Task: estimate the r2SCAN+rVV10 result for amorphous La$_{0.63}$Hf$_{0.21}$Zr$_{0.16}$O$_{1.685}$ (remark: a learned potential made the glass).
Answer: density ρ 6.753 g cm⁻³, elastic modulus 99.1 GPa, mean cation coordination number 6.54, mean bond distance 2.354 Å and per-atom formation energy -3.73 eV per atom

Q: What does r2SCAN with HSE06's shift give for amorphous In$_{18}$Sb$_{10}$Te$_{72}$ (remark: a learned potential made the glass)?
A: The refractive index n at λ = 1550 nm is 4.437.

Task: estimate the r2SCAN+rVV10 result for amorphous Si$_{0.81}$La$_{0.14}$Al$_{0.05}$O$_{x}$N$_{y}$ (N/(N+O) = 0.56) (remark: a learned potential made the glass).
Answer: density ρ 3.502 g cm⁻³, elastic modulus 148 GPa, mean cation coordination number 4.43, mean bond distance 1.905 Å and per-atom formation energy -1.97 eV per atom

Task: estimate the r2SCAN result for amorphous Zr$_{0.72}$Hf$_{0.19}$Al$_{0.09}$O$_{x}$N$_{y}$ (N/(N+O) = 0.4) (remark: a learned potential made the glass).
Answer: static relative permittivity ε$_{r}$ 26.1

Q: What does r2SCAN give for amorphous Al41Hf36Zr23 oxide (remark: a learned potential made the glass)?
A: The static relative permittivity ε$_{r}$ is 15.6.

Q: What does r2SCAN+rVV10 give for amorphous La40Zr37Hf23 oxide (remark: a learned potential made the glass)?
A: The density ρ is 6.594 g cm⁻³, the elastic modulus is 114 GPa, the mean cation coordination number is 6.45, the mean bond distance is 2.271 Å and the per-atom formation energy is -3.73 eV per atom.

Task: estimate the r2SCAN with HSE06's shift result for amorphous Ta$_{0.52}$Ga$_{0.26}$Ti$_{0.22}$O$_{2.13}$ (remark: a learned potential made the glass).
Answer: calculated Tauc gap 4.44 eV and refractive index n at λ = 633 nm 2.092

Q: What does r2SCAN give for amorphous W$_{0.4}$Pb$_{0.36}$Te$_{0.24}$O$_{2.04}$ (remark: a learned potential made the glass)?
A: The static relative permittivity ε$_{r}$ is 20.1.

Q: What does r2SCAN with HSE06's shift give for amorphous Ta64Ti36 oxide (remark: a learned potential made the glass)?
A: The calculated Tauc gap is 4.21 eV and the refractive index n at λ = 633 nm is 2.220.

Q: What does r2SCAN+rVV10 give for amorphous Ag$_{5}$Sb$_{7}$Se$_{88}$ (remark: a learned potential made the glass)?
A: The density ρ is 4.687 g cm⁻³, the elastic modulus is 16.4 GPa, the mean bond distance is 2.479 Å and the per-atom formation energy is 0.0482 eV per atom.

Task: estimate the r2SCAN with HSE06's shift result for amorphous Si$_{0.45}$Hf$_{0.3}$Al$_{0.25}$O$_{x}$N$_{y}$ (N/(N+O) = 0.28) (remark: a learned potential made the glass).
Answer: calculated Tauc gap 4.60 eV and refractive index n at λ = 633 nm 1.880

Q: What does r2SCAN give for amorphous In$_{0.6}$Sn$_{0.21}$Ga$_{0.11}$Zn$_{0.08}$O$_{1.565}$ (remark: a learned potential made the glass)?
A: The static relative permittivity ε$_{r}$ is 16.1.